crystal  symmetry  functional  result
Y₂HfAs₃  I4/mmm  DFT (r2SCAN)  V/N 22.7 Å³ per atom
Bi₂CuInSe₅  Cmc2₁  r2SCAN+rVV10  density of states effective mass for electrons 0.20 m_e; CB effective density of states at 300 K 2.3e+18 cm^-3; energy offset of the second conduction band from the first 0.47 eV; effective hole mass 0.68 m_e; DOS effective mass m*_DOS (holes) 1.7 m_e; effective density of states in the valence band at 300 K 5.8e+19 cm^-3
Tl2AcBiS4  P2/m  r2SCAN+rVV10  per-atom electron population of the occupied Tl(6s) states 1.9; mean energy of the filled thallium 6s states measured from the valence band edge -4.32 eV; per-atom electron population of the occupied Tl(6p) states 0.9; per-atom electron population of the occupied Bi(6s) states 2.0; mean energy of the filled bismuth 6s states measured from the valence band edge -10.14 eV; per-atom electron population of the occupied Bi(6p) states 2.1
Cs₂Ba(O₂)₂  I-42d  hybrid DFT (HSE06)  calculated lowest direct bandgap 4.22 eV; calculated electronic band gap Eg with SOC included 4.11 eV
Sr₂La₄Sb₃O₂  I4/mmm  r2SCAN+rVV10  unscreened Drude ħω_p 2.37 eV; minimum unscreened plasma energy over polarizations 0.28 eV; lowest plasmon frequency 12.25 eV; total solar absorptance of an opaque surface 65 %; daylight transmission at 10 nm thickness 58 %; hyperbolic bandwidth 0.04 eV
PbHgGa₂I₈  C2/m  r2SCAN+rVV10  electric field gradient (EFG) Vzz at lead nuclei 10.5 ×10²¹ V/m²; electric field gradient asymmetry η at the lead nucleus 0.09; electric field gradient (EFG) Vzz at gallium nuclei -2.20 ×10²¹ V/m²; electric field gradient asymmetry η at the gallium nucleus 0.98; absolute value of the nuclear quadrupole coupling constant of gallium 9.08 MHz; frequency of the uppermost Ga NQR line 5.22 MHz
K₂BeSnCl₆  R3  r2SCAN+rVV10  formation energy per atom -1.76 eV per atom
FeNiZn2  P4/mmm  DFT (r2SCAN)  ⟨V_Bader⟩(Fe) 12.6 Å3; ⟨V_Bader⟩(Ni) 11.9 Å3; ⟨V_Bader⟩(Zn) 12.0 Å3
PbMnTeO₆  P312  r2SCAN+U  in-plane (ab) hole effective mass 0.87 m_e; c-axis hole effective mass 0.41 m_e
Sn3P4  R-3m  r2SCAN+rVV10  avg. Bader charge (Sn) 0.79 e; avg. Bader charge (P) -0.59 e
Sc₂NiPt₃  Cmmm  DFT (r2SCAN)  electric field gradient (EFG) Vzz at scandium nuclei -1.70 ×10²¹ V/m²; electric field gradient asymmetry η at the scandium nucleus 0.10; absolute value of the nuclear quadrupole coupling constant of scandium 9.05 MHz; frequency of the uppermost Sc NQR line 1.94 MHz; electric field gradient (EFG) Vzz at nickel nuclei -1.33 ×10²¹ V/m²; electric field gradient asymmetry η at the nickel nucleus 0.72
Nb6PdSn  Cmmm  DFT (r2SCAN)  interband part of Im ε(ω) at a photon energy of 3 eV 19; interband part of Im ε(ω) at a photon energy of 5 eV 11
Ca6N3IBr2  P-3m1  DFT (r2SCAN)  in-plane (ab) electron effective mass 0.58 m_e; c-axis electron effective mass 0.67 m_e
C₃₀H₃₂N₆NiO₄P₂S₄  P-1  r2SCAN+rVV10  nearest-neighbour P–S distance 2.00 Å; nearest-neighbour N–Ni distance 2.13 Å
CuMgInTe₃  Cm  r2SCAN+rVV10  absolute value of the nuclear quadrupole coupling constant of magnesium 1.86 MHz; frequency of the uppermost Mg NQR line 0.513 MHz; electric field gradient (EFG) Vzz at indium nuclei -4.95 ×10²¹ V/m²; electric field gradient asymmetry η at the indium nucleus 0.71; absolute value of the nuclear quadrupole coupling constant of indium 92.4 MHz; frequency of the uppermost In NQR line 14.7 MHz
Mn₂VO₄  P1  hybrid DFT (HSE06)  calculated bandgap 1.22 eV
AcHAt₂  R3m  r2SCAN+rVV10  in-plane (ab) hole effective mass 1.2 m_e; c-axis hole effective mass 3.8 m_e
ThV₂O₇·2H₂O  P-1  r2SCAN shifted to the HSE06 gap  n∞ 1.93; optical permittivity ε_opt 3.71; index of refraction n for 589 nm light 1.97; birefringence Δn at long wavelengths 0.103; birefringence at 589 nm 0.108; V-number 26
Y₆As₂P₃Te  C2/m  DFT (r2SCAN)  electric field gradient (EFG) Vzz at arsenic nuclei -0.43 ×10²¹ V/m²; electric field gradient asymmetry η at the arsenic nucleus 0.92; absolute value of the nuclear quadrupole coupling constant of arsenic 3.26 MHz; frequency of the uppermost As NQR line 1.85 MHz; electric field gradient (EFG) Vzz at tellurium nuclei 1.65 ×10²¹ V/m²; electric field gradient asymmetry η at the tellurium nucleus 0.71
TaMoO₄  Cmmm  r2SCAN+U  electron effective mass 0.77 m_e
Cs₂AgRuCl₆  P-3m1  r2SCAN+rVV10  formation energy per atom -1.46 eV per atom
RbInP₂Se₆  P-1  r2SCAN+rVV10  V/N 27.5 Å³ per atom
Ca₂SbAt  R-3m  r2SCAN+rVV10  nearest-neighbour Ca–Sb distance 3.09 Å; nearest-neighbour Ca–At distance 3.51 Å
Na₂CaNpO₄  P2/m  r2SCAN+U  Np local moment 2.57 μ_B